DFT-PBEsol gives Heusler Co2MnGa (Fm-3m, cubic) a density of states within about 0.2 eV of the Fermi level of 0.564 states/eV per atom, a mean Fermi velocity of 1.894 10⁵ m/s, a spin polarisation near the Fermi level of 74.53 %, a shear modulus (Hill average) of 94.45 GPa, a Young's modulus (Hill average) of 248.2 GPa and an elastic constant C11 of 279.1 GPa. SCAN predicts that Hf2WSi3C6 (P3m1) has a density of states within about 0.4 eV of the Fermi level of 0.182 states/eV per atom. MACE-MPA-0 (machine-learned potential) predicts that Co2Pd2GaSb (P-6m2, hexagonal) has a lowest optical phonon at the zone centre (negative if imaginary) of 37.29 cm⁻¹. rev-vdW-DF2 predicts that zirconium tungstate (P-3m1, trigonal) (remark: doubtful) has a hole mass (harmonic mean over directions) of 3.378 m_e. DFT (r2SCAN) predicts that A15 Mo3Pt (-2% biaxial strain in the (001) plane) has a density of states within about 0.2 eV of the Fermi level of 0.958 states/eV per atom, an energy relative to the unstrained cell of 23.07 meV/atom and a mean in-plane stress, positive in tension of -12.43 GPa. DFT (r2SCAN) gives MgCu3S3Te (P3m1, trigonal) a density of 4.472 g/cm³, a mean distance to the nearest neighbour of 2.296 Å, a lattice constant a of 3.806 Å, a lattice constant c of 25.97 Å and a mean distance from the Cu site to its 4 nearest neighbours of 2.354 Å. DFT (r2SCAN) predicts that MgSnZnSe3 (P3m1) has a lattice constant a of 3.953 Å, a lattice constant c of 9.831 Å, a density of 5.559 g/cm³ and a mean distance to the nearest neighbour of 2.763 Å. DFT-PBEsol predicts that Cu2CdSnS2Se2 (Pc, monoclinic) has a volume of 22.3 Å³ per atom. HISS gives BaSr2Cu4 (Immm, orthorhombic) (on the lattice of BaSr2Ag4) a computed band gap of 0.00 eV. DFT-PBEsol gives Ag4TeO5 (I4, tetragonal) an energy of formation of -0.36 eV per atom. B3LYP predicts that Sr2Mg2SiGe (Pmc21, orthorhombic) has a computed band gap of 0.89 eV. BEEF-vdW predicts that MoCo4Cu (I422, tetragonal) has a net moment of 0.57 μB per atom. MS1 predicts that YSiO (R-3m, rhombohedral) has an onset of strong absorption (10 per μm) of 2.192 eV, a reflectance at 589 nm of 33.11 %, a refractive index at 589 nm of 3.681, an extinction coefficient at 589 nm of 0.319, a refractive index at 193 nm of 1.734 and an extinction coefficient at 193 nm of 1.644. HISS predicts that AgZnBi (C2/m, monoclinic) (+1.2% biaxial strain in the (010) plane) has a volume of 23.7 Å³ per atom. mBEEF predicts that RbMg3CdP3 (Pmm2, orthorhombic) has an energy of formation of -0.66 eV per atom. DD-r2SCANH gives CaZnTeSO8 (P3m1) a computed band gap of 6.02 eV.